DFT results

Calculations on CH adsorbed on the Rh(111) surface precovered with 23.8 × 10^14 B atoms/cm² (slab area 1.01 × 10⁻¹⁴ cm² per cell) with rev-vdW-DF2 (remark: the surface itself rearranges; the layer rearranges into a lower form than its reference) yield a nearest surface B distance from adsorbate C of 1.58 Å, a nearest surface Rh distance from adsorbate C of 2.28 Å and an adsorbate C–H bond length of 1.09 Å.
Calculations on Ir(acac)3 adsorbed on Ir(111) precovered with 23.6 B per nm² (1.61 nm² cell, acac: acetylacetonate) with rev-vdW-DF2 (remark: the search may have missed a lower arrangement of the layer) yield a nearest surface B distance from adsorbate C of 1.72 Å, a maximum C-C bond length within the adsorbate of 1.50 Å, a max. Ir-O bond length (adsorbate) of 2.03 Å and a max. C-O bond length (adsorbate) of 1.29 Å.